Computed values

fluorinated wz-ZnO(10-10), 11.9 F nm⁻², top Zn atom (originally bonded to 4 F and 1 O) carrying 2 I (the surface has 2 F fewer), 1.34 nm^2 surface supercell / r2SCAN+rVV10 (remark: a state may be metastable; the surface is metastable, as it has a lower form) / Bader net atomic charge (NAC) of Zn 1.09 e / total Bader charge of the ligands -0.80 e / displacement of the Zn atom toward the vacuum 1.39 angstrom / bond length from the Zn atom to its nearest bonded surface atom 1.97 angstrom / no. of Zn-surface bonds left 2
ZnF2(110) surface, top Zn atom (originally bonded to 5 F) carrying 1 Br (the surface has 1 F fewer), 1.65 nm^2 surface supercell / r2SCAN+rVV10 / Bader net atomic charge (NAC) of Zn 1.45 e / displacement of the Zn atom toward the vacuum 0.09 angstrom / bond length from the Zn atom to its nearest bonded surface atom 2.04 angstrom / no. of Zn-surface bonds left 5